We ran TASK on trigonal RbHgTlCl₆ [P312] (lattice parameters set to CsHgTlCl₆ values) and found that its calculated electronic band gap is 3.0 eV.